Compound, Space group, System, Functional, Remark, Result
"C_S in freestanding 1L MoS2 (2H phase, biaxial strain ε = −2%)", -, -, r2SCAN+rVV10, not checked against measurements, formation energy when neutral (from graphite and α-S) 3.88 eV
wurtzite GaN, -, "complex of a manganese dopant on a gallium site and a boron dopant on a gallium site (Mn_Ga–B_Ga), Cs geometry, charge q = +2", r²SCAN, -, "interatomic distance d_B–N from the defect B, averaged over 3 adjacent N atoms 1.532 Å; total spin moment m_spin 2 μB"
clean β-Ga2O3(010) slab, -, "ordered monolayer of the sulfonic acid C8H18O3S (R-SO3H → RSO3* + H*, R = octyl, H* on a surface anion)", rev-vdW-DF2, this kind of calculation missed its lab check, "grafting density giving the lowest per-molecule energy (of 1.46, 2.91 and 4.37) 1.46 molecules/nm²"
gaseous Ru(thd)3, -, "from the crystal with space group C2/c, 4 formula units per primitive cell, hypothetical packing copied from the Sc analogue, an ordered model of a disordered crystal", r2SCAN on geometries relaxed in each spin, -, S = 3/2 state energy relative to S = 1/2 162 kJ mol⁻¹
bare Si(100) slab with p(2×2) dimer buckling, -, "Mo atom (in ClMoO2; bonded to 2 O and Cl, and to Si of the surface) of reacted MoO2Cl2 (split into ClMoO2 (on Si) and Cl (on Si)), areal coverage of 0.85 per square nanometer", HSE06 ΔSCF on r2SCAN+rVV10 geometries, "not checked against measurements; other products may be lower; less sure, as electrons probably drifted into a level that the hole pulls down; about the mean of a spin-split line; less sure for a transition metal in a compound", chemical shift of the molybdenum 3d5/2 binding energy relative to Mo with 2 O and 2 Cl neighbours in MoO2Cl2 vapour -5.28 eV
amorphous In-Ga-O with In:Ga = 1:1, -, "O atom (bonded to 1 In and 2 Ga; 3.49 Å from the defect) at interstitial H (charge +1; as a hydroxyl; nearest metals Ga at 2.5 Å, In at 2.7 Å, In at 2.7 Å, Ga at 2.8 Å and In at 3.1 Å)", r²SCAN, "not checked against measurements; a learned potential made the glass; without the cell's charged background, about 0.2 eV higher per unit of positive charge; with the core hole its sign may differ", "initial-state O 1s core-level shift (CLS) from the mean O binding energy in the defect-free film 0.26 eV; O 1s BE shift (initial state only, same atom, defective minus pristine) 0.39 eV"
amorphous In-Zn oxide (In:Zn = 2:1), -, "O atom (bonded to 2 In and 1 Zn at 1.88 to 2.09 Å), defect-free, quenched sample 8", LAK on r2SCAN geometries, such values missed their lab check; a learned potential made the glass, ¹⁷O quadrupolar coupling constant C_Q 3.71 MHz
interstitial H near the interface of SiO2 on relaxed Si0.25Ge0.75(001), -, "1.0 Å into the amorphous SiO2 from interface 2, bonded to 1 Ge + 1 Si at charge +1, bonded to 1 Si at charge -1", TASK, one site in one model; shallow levels aren't counted; its depth differs with its charge, energetically favoured charge state with EF at the top of the Si0.25Ge0.75 valence band 1 e; stable charge state at the CBM of Si0.25Ge0.75 -1 e
gas-phase dissociative electron attachment e⁻ + TeMe(OSiMe3) → Te(OSiMe3) + CH3⁻, -, -, ωB97M-V//ωB97X-D3(BJ), not checked against measurements, thermodynamic threshold energy at 0 K 2.17 eV
"SiH2I2* → SiHI2* + H* step on IrSi(011) with Si termination, axes b < a < c, and 5.1 F per nm² preadsorbed", -, A = 1.57 nm², rev-vdW-DF2, not checked against measurements; it may split as it lands, reaction energy with each species adsorbed separately -1.72 eV
bare α-Al2O3(0001), -, "C atom (in C5H7O2; bonded to 3 H and C; one of 2 alike) of reacted acetylacetone (enol) (split into C5H7O2 (on Al) and H (on O)), coverage 0.73 per nm²", PBEsol ΔSCF on r2SCAN+rVV10 geometries, not checked against measurements; other products may be lower, "C 1s chemical shift relative to C bonded to 3 H and C in gas-phase Hacac, mean of 2 such atoms -0.72 eV"
β-Si3N4, P63/m, "complex of the hydrogen interstitial and a nitrogen-site vacancy (H_i–V_N), N site in a shell of 3 Si, mean radius 1.73 Å, charge states 0 and -1 with net moments of 0 μB and 1 μB respectively, the -1 state being metastable", DD-r2SCAN + one-dimensional multiphonon theory with HSE06 coupling, "one charge is never the lowest (negative U); such values missed their lab check badly, and real capture can be far faster", direct MPE electron capture cross section at 300 K (initial charge 0) 1.8e-17 cm²
a single Mn adatom on monolayer 1T-SnS2, -, including any reaction with the surface, GGA-PBEsol, "the same calculation in r2SCAN+rVV10 missed its lab check; it reacts with the surface, and a lower structure may well be missing", adsorption energy relative to the isolated gas-phase atom (positive = exothermic) 3.92 eV
Al(acac)(CH3)2 adsorbed on Al/Cu-terminated θ-CuAl2(101), -, acac: acetylacetonate, detailed balance with unit sticking on rev-vdW-DF2, this method missed its lab check on binding energies, base-10 logarithm of the desorption rate constant in s⁻¹ at 200 °C 8.0; base-10 logarithm of the desorption rate constant in s⁻¹ at 300 °C 10.1; base-10 logarithm of the desorption rate constant in s⁻¹ at 400 °C 11.5
Au monomer at an A step (square microfacet) on Ag(111), -, -, transition-state theory on PBEsol with r2SCAN+rVV10's prefactor, "the same calculation in r2SCAN+rVV10 missed its lab check on barriers; only a scale, as the barrier is under 3 kT", rate constant k(100 °C) per path for terrace hops 7.2e+10 s⁻¹; rate constant k(250 °C) per path for terrace hops 1.6e+11 s⁻¹; rate constant k(400 °C) per path for terrace hops 2.5e+11 s⁻¹
amorphous In-Zn-O with In:Zn = 5:1, -, "O atom (neighbours In at 2.07 Å (which has 5 O), In at 2.07 Å (5 O), In at 2.14 Å (5 O)), quenched structure 2, no defects, broadening of 1 eV, energy axis shifted so the ZnO peak matches experiment", LAK with a full core hole on r2SCAN geometries, not checked against measurements; a learned potential made the glass, "cross section at the 1st of 3 maxima in the O K-edge NEXAFS spectrum 1.03 Mb; O K-edge XAS intensity at the top of peak 2 of 3 (as a cross section) 0.79 Mb; O K-edge XAS peak height (absolute cross section, 3rd of 3 peaks) 0.43 Mb"